compound; space group; system; method; remark; result
HfTiV2O8; Cmm2; +1.2% uniaxial strain along [100]; PBE; -; volume 11.0 Å³/atom
Al4PAs2Sb; Amm2; -; PBEsol+D3(BJ); -; electron effective mass 0.25 m_e
InCu7O4; P2/m; +1.5% biaxial strain in the (100) plane; PBE; -; volume 14.8 Å³/atom
ZrTiCu2; Cm; +1% uniaxial strain along [001], other dimensions held; PBEsol; -; magnetic moment 0.03 μB/atom
HfGeO4; Cmmm; -; MACE-MPA-0 (machine-learned potential); without LO-TO splitting; highest zone-center phonon 763 cm-1
MgCrBO4; Ccc2; -; PBE+U; -; "lattice constant a 8.456 Å; lattice constant b 14.42 Å; lattice constant c 5.078 Å"
MgZnSe2; P3m1; +1% uniaxial strain along [1-100]; MACE-MPA-0 (machine-learned potential); -; lowest optical phonon at the zone centre (negative if imaginary) 51.56 cm⁻¹
IrBC; P6_3mc; -; LAK; -; density of states within about 0.2 eV of the Fermi level 0.391 states/eV per atom
In3GaS6; R3; +1.5% uniaxial strain along [11-20]; PET-OMAD-S+D3(BJ) (machine-learned potential); -; volume 20.4 Å³/atom
GaAlP2; R3m; +2.4% shear strain between [0001] and [1-100]; PBEsol; -; "mean distance to the nearest neighbour 2.293 Å; shortest distance from Al to its first shell of neighbours 2.373 Å; longest distance from Al to its first shell of neighbours 2.508 Å"
Sc2GaAl3N6; Cm; -; PBE; -; computed band gap 1.36 eV
CrN; P-6m2; +1.2% biaxial strain in the (11-20) plane; TPSS; -; computed band gap 0.00 eV
ZnIn6GeN8; P3m1; -; HSEsol; -; computed band gap 0.56 eV
SbAlPAs; Pmm2; -; PBEsol; -; volume 21.3 Å³/atom
Sr6CN2Se; P4/mmm; -; PBEsol; -; volume 24.8 Å³/atom
CeRu2Si2; I4/mmm; -; rSCAN; -; magnetic moment 0.10 μB/atom